{"formula": "H/Si(110) (1 H on each first-layer Si)", "case": "reaction Si-H* + HfCp(NMe2)3 → Si-Hf(NMe2)3* + CpH (HfCp(NMe2)3 = (cyclopentadienyl)tris(dimethylamido)hafnium), 1.25 nm² cell", "xc": "r²SCAN+rVV10", "dTS(H–C) of the bond formed in the reaction [Å]": 1.14, "dTS(Hf–Si) of the bond formed in the reaction [Å]": 3.57, "dTS(Si–H) of the bond cleaved in the reaction [Å]": 2.57, "minimum possible magnitude of the transition state's imaginary frequency [cm⁻¹]": 28}
{"formula": "α-cristobalite SiO2(101) with 4.9 NH2 per nm²", "case": "bis(cyclopentadienyl)ruthenium adsorbed, 1.63 nm² cell, gas at 10 Pa", "xc": "transition-state theory on HSE06-D3(BJ)//r²SCAN+rVV10", "remark": "not checked against measurements; the slab has a lower form; the surface is metastable, as it has a lower form", "common logarithm of the fraction of sites occupied by the intact molecule at equilibrium at 250 °C, disregarding reactions": -5.2}
{"formula": "TiN (100), bare", "case": "reaction [C4H9S]* + AlH3(NMe3) → H* + [C4H9S]AlH2(NMe3) (AlH3(NMe3) = trihydrido(trimethylamine)aluminium) at a full inhibitor layer of butanethiol (bound by BuSH → C4H9S* + ½ H2; 5.6 per nm²), less one molecule per cell,, 1.78 nm² cell, gas at 10 Pa", "xc": "transition-state theory on r²SCAN+rVV10", "remark": "not checked against measurements; from a constrained structure, not a true saddle; its electronic state is in doubt; the products lie above the transition state; the reference layer relaxed to a lower form; the separated products may be too high; the top may be a constrained point on the way into the layer; with estimated vibrations", "lg(r_net / s⁻¹) per site, competing pathways excluded, T = 150 °C": -5.5, "lg(r_net / s⁻¹) per site, competing pathways excluded, T = 250 °C": -3.3, "lg(r_net / s⁻¹) per site, competing pathways excluded, T = 350 °C": -2.0}
{"formula": "bare Cu(111) surface", "case": "reaction Ru(chd)(CO)3 → Ru(CO)3* + chd* (Ru(chd)(CO)3 = tricarbonyl(1,3-cyclohexadiene)ruthenium) at a full inhibitor layer of pyridine (bound by pyridine → C5H4N* + ½ H2; 4.7 per nm²), 1.48 nm² cell", "xc": "rev-vdW-DF2//r²SCAN+rVV10", "remark": "not checked against measurements; a surface atom is drawn up, over an unknown barrier; from a constrained structure, not a true saddle", "ΔETS (vs. separated reactants) [eV]": 3.10, "activation energy Ea referenced to the adsorbed state [eV]": 3.46, "TS energy on the inhibited surface relative to that on the uninhibited surface, each at its best site [eV]": 3.61}
{"formula": "NH2/NH-terminated amorphous Si3N4 (4.3 NH2/nm², 4.3 NH/nm²)", "case": "tricarbonyl(trimethylenemethane)ruthenium adsorbed on a full inhibitor layer of pinacolborane (bound by HBpin + H* → BC6H12O2* + H2; 1.7 per nm²), less one molecule per cell,, 1.16 nm² cell, gas at 10 Pa", "xc": "transition-state theory on ωB97M-V//r²SCAN+rVV10", "remark": "not checked against measurements; one patch of a glass that a learned potential made; the slab has a lower form; with estimated vibrations", "common logarithm of the fraction of sites occupied by the intact molecule at equilibrium at 250 °C, disregarding reactions": -5.9}
{"formula": "bare W(110) surface", "case": "tris(methylcyclopentadienyl)yttrium adsorbed on a full inhibitor layer of aniline (bound by aniline → C6H6N* + ½ H2; 2.7 per nm²), less one molecule per cell,, 1.48 nm² cell", "xc": "transition-state theory on optB88-vdW//r²SCAN+rVV10", "remark": "not checked against measurements; with estimated vibrations", "Arrhenius E_des for intact molecular desorption at 250 °C [eV]": 1.58, "common logarithm of k_des in s⁻¹ for the molecularly adsorbed species leaving intact at 150 °C": 1.0, "common logarithm of k_des in s⁻¹ for the molecularly adsorbed species leaving intact at 250 °C": 4.6, "common logarithm of k_des in s⁻¹ for the molecularly adsorbed species leaving intact at 350 °C": 7.1}
{"formula": "bare Ru(0001) surface", "case": "reaction RuO4 → RuO4* (between the inhibitors) at a full inhibitor layer of 1-hexyne (bound by BuCCH → C6H9* + ½ H2; 6.3 per nm²), less one molecule per cell,, 1.57 nm² cell", "xc": "r²SCAN+rVV10", "remark": "not checked against measurements; the top may be a constrained point on the way into the layer", "ΔETS (vs. separated reactants) [eV]": -0.65}
{"formula": "aminated m-HfO2(001) (3.8 μ-NH2 and 3.8 μ-OH per nm²)", "case": "reaction MoO2Cl2 → MoO2Cl* + Cl*, 1.06 nm² cell, gas at 10 Pa", "xc": "transition-state theory on optB88-vdW//r²SCAN+rVV10", "remark": "r2SCAN+rVV10 missed its lab check on sticking probabilities; a lower path may exist; the product can fall back, so it assumes a further step that takes 1 s; the slab has a lower form", "lg(r_net / s⁻¹) per site, competing pathways excluded, T = 150 °C": -5.9, "lg(r_net / s⁻¹) per site, competing pathways excluded, T = 250 °C": -4.8, "lg(r_net / s⁻¹) per site, competing pathways excluded, T = 350 °C": -5.1, "lg(r_net / s⁻¹) per site, competing pathways excluded, T = 450 °C": -6.3}
{"formula": "a-Al2O3 (7.2 OH/nm²)", "case": "MoO2Cl2 adsorbed on a full inhibitor layer of (dimethylamino)dimethyl(octyl)silane (bound by SiMe2(nOct)(NMe2) + H* → SiC10H23* + C2H7N; 2.7 per nm²), 1.11 nm² cell", "xc": "r²SCAN+rVV10", "remark": "one patch of a glass that a learned potential made; the slab has a lower form", "d_min(O_molecule–H_inhibitor) [Å]": 2.52, "h(Mo) of the precursor above the uppermost heavy atom of the unperturbed layer [Å]": -3.2, "adsorbate net charge from Bader analysis [e]": -0.03}
{"formula": "pristine cubic TaN(100), distorted", "case": "reaction MoCl5 → MoCl4* + Cl*, 1.54 nm² cell", "xc": "rev-vdW-DF2//r²SCAN+rVV10", "remark": "r2SCAN+rVV10 missed its lab check on barriers; a structure isn't fully relaxed; from a constrained structure, not a true saddle; its electronic state is in doubt; the ideal slab's distortion is peculiar to this cell", "ΔETS (vs. separated reactants) [eV]": -6.59}
{"formula": "bare Co(0001) surface", "case": "bis(cyclopentadienyl)cobalt adsorbed on a full inhibitor layer of butanethiol (bound by BuSH → C4H9S* + ½ H2; 6.1 per nm²), less one molecule per cell,, 1.47 nm² cell, gas at 10 Pa", "xc": "transition-state theory on optB88-vdW//r²SCAN+rVV10", "remark": "not checked against measurements; its electronic state is in doubt; with estimated vibrations", "common logarithm of the fraction of sites occupied by the intact molecule at equilibrium at 250 °C, disregarding reactions": -6.8}
{"formula": "amorphous WO3 with 4.1 OH/nm² (model of the native oxide on W)", "case": "reaction [C2H3O2]* + MoCl5 → Cl* + [C2H3O2]MoCl4 at a full inhibitor layer of acetic acid (bound by AcOH + OH* → C2H3O2* + H2O; 3.4 per nm²), less one molecule per cell,, 1.46 nm² cell", "xc": "rev-vdW-DF2//r²SCAN+rVV10", "remark": "not checked against measurements; from a constrained structure, not a true saddle; one patch of a glass that a learned potential made", "ΔETS (vs. separated reactants) [eV]": 0.32, "activation energy Ea referenced to the adsorbed state [eV]": 1.26}
{"formula": "bare NiSi(010), in the setting Pnma, whose b is the shortest axis", "case": "tetrakis(dimethylamido)hafnium adsorbed, 1.13 nm² cell, gas at 10 Pa", "xc": "transition-state theory on r²SCAN+rVV10", "remark": "not checked against measurements; crowded by its periodic images; the slab has a lower form", "common logarithm of the fraction of sites occupied by the intact molecule at equilibrium at 250 °C, disregarding reactions": 0.0}
{"formula": "Ge(100)-(2×1) with H-Ge-Ge-H surface dimers (one H per dimer atom)", "case": "reaction Ge-H* + RuO4 → Ge-(RuO4·H)*, 1.28 nm² cell, gas at 10 Pa", "xc": "transition-state theory on HSE06-D3(BJ)//r²SCAN+rVV10", "remark": "r2SCAN+rVV10 missed its lab check on sticking probabilities; a lower path may exist; the path was followed in a higher electronic state", "log10 of the reverse rate constant in s⁻¹ at 250 °C": -12.6, "lg of the reactive collision probability at the surface at 250 °C": 0.0}